Within HSE06+D3, orthorhombic GaOBr [#29] is found to have a V/N of 21.0 Å³ per atom.

Within r2SCAN, monoclinic AcNi2As2 [#11] is found to have a ρ_calc of 8.86 g/cm3, an energy relative to the most stable decomposition products of 24 meV/atom, a cohesive energy Ec of 4.57 eV per atom and a density of states at the Fermi level of 0.45 per eV per atom.

YNb3O6 [P63/mcm] was studied in r2SCAN, where its weighted surface energy γ̄ (Wulff shape) equals 1.88 J/m², its percentage area of the main crystallographic form in the equilibrium habit equals 33 %, its flatness of the equilibrium crystal shape equals 1.04, its elongation of the Wulff shape equals 1, its sphericity of the Wulff shape equals 0.96 and its 5 nm particle formation energy equals -2.805 eV per atom.

When CrVO4 (CrVO4-type, Cmcm) is measured, the bulk modulus is 63 GPa. orthorhombic CrVO4 [#65] was studied in r2SCAN, where its bulk modulus K equals 250 GPa.